Calculated properties

| Compound | Symmetry | System | Method | Result |
|---|---|---|---|---|
| Li₂GeO₃ | Cmc2₁, no. 36 | biaxial ε∥ = -0.8%, (001) plane | DFT-PBEsol | longest distance from Li to its first shell of neighbours 2.108 Å; strain normal to the (001) plane 0.578 % |
| LiInSeTe | I2₁2₁2₁, no. 24 | - | DFT-PBE | longest distance from Li to its first shell of neighbours 2.773 Å |
| Li₄AlTaO₆ | Amm2, no. 38 | biaxial ε∥ = -1.5%, (100) plane | DFT-PBEsol | longest distance from Li to its first shell of neighbours 2.081 Å; strain normal to the (100) plane 0.852 % |
| Li2PdP2O7 | Imma | +0.75% uniaxial strain along [100] | DFT-PBE | longest distance from Li to its first shell of neighbours 2.047 Å; mean transverse strain -0.259 % |